According to DFT-HSE06, Si on Y's site next to interstitial H in cubic Y2O3 (space group Ia-3) (charge +1, spin 1/2, on the Y site with 6 O at a mean 2.28 Å, about C1 symmetry, nucleus: O with 1 Si at 1.67 Å and 3 Y at 2.34 to 2.63 Å, 1.67 Å from the atom with the most spin) (remark: this charge is never the stable one) has an isotropic ¹⁷O hyperfine coupling a of -65.2 MHz, an axial ¹⁷O hyperfine coupling b (A∥ = a + 2b) of -12.3 MHz, a quadrupole coupling eQVzz/h of ¹⁷O of -3.18 MHz, a field-gradient asymmetry η of 0.53, a net spin on the atom (in its Voronoi cell) of 0.076 electrons and a net s spin on the atom (in its PAW sphere) of 0.008 electrons. According to PBEsol on HSE06 geometries, W on Hf's site next to Y on Hf's site in HfZrO4 (space group Pc) (polar orthorhombic phase, Hf and Zr in alternate (001) planes, charge 0, spin 1/2, about C1 symmetry, nucleus: O with 1 W at 2.07 Å, 2 Zr at 2.17 to 2.33 Å and 1 Hf at 2.29 Å, 2.07 Å from the atom with the most spin) has an isotropic ¹⁷O hyperfine coupling a of 1.61 MHz, an axial ¹⁷O hyperfine coupling b (A∥ = a + 2b) of -4.62 MHz, a quadrupole coupling eQVzz/h of ¹⁷O of -1.92 MHz and a net spin on the atom (in its Voronoi cell) of 0.043 electrons. According to DD-PBE0 on HSE06 geometries, the complex formed by fluorine on the oxygen site and magnesium on the zirconium site in baddeleyite (zirconium oxide) (charge 0, spin 1/2, on the O site with 3 Zr at a mean 2.09 Å, about C1 symmetry, nucleus: O with 3 Zr at 2.05 to 2.21 Å, 2.66 Å from the atom with the most spin) (remark: this charge is never the stable one) has an isotropic ¹⁷O hyperfine coupling a of -12.6 MHz, an axial ¹⁷O hyperfine coupling b (A∥ = a + 2b) of -11.1 MHz, a quadrupole coupling eQVzz/h of ¹⁷O of -1.45 MHz and a net spin on the atom (in its Voronoi cell) of 0.064 electrons. At the DFT-HSE06 level, platinum in an interstitial position in sapphire (aluminium oxide) (charge -1, spin 1/2, about C1 symmetry, nucleus: O with 3 Al at 1.77 to 1.95 Å, 2.68 Å from the atom with the most spin) (remark: this charge is never the stable one) shows an isotropic ¹⁷O hyperfine coupling a of -38.5 MHz, an axial ¹⁷O hyperfine coupling b (A∥ = a + 2b) of -3.00 MHz, a quadrupole coupling eQVzz/h of ¹⁷O of 1.79 MHz, a field-gradient asymmetry η of 0.73, a net spin on the atom (in its Voronoi cell) of 0.021 electrons and a net s spin on the atom (in its PAW sphere) of 0.004 electrons.